First-principles data

W₃Ti (Ama2) by DFT (PBEsol) (remark: doubtful) -> density of states within about 0.2 eV of the Fermi level 0.894 states/eV per atom